DFT results

Q: What does HSE06 give for a vacancy of O in monoclinic HfO2 (P21/c) (charge -1, spin 1/2, on the O site with 4 Hf at a mean 2.20 Å, about C1 symmetry, nucleus: Hf with 6 O at 2.09 to 2.21 Å, 3.26 Å from the atom with the most spin) (remark: hardly checked against measurements for such a metal; the orbital term is left out, and may be large; the isotropic part lacks core polarization)?
A: The smallest-magnitude principal value of the ¹⁷⁷Hf hyperfine tensor is -2.81 MHz, the ¹⁷⁷Hf A-tensor eigenvalue of intermediate magnitude is -24.0 MHz and the ¹⁷⁷Hf HFC principal value A<sub>ii</sub> (greatest in magnitude) is -26.0 MHz.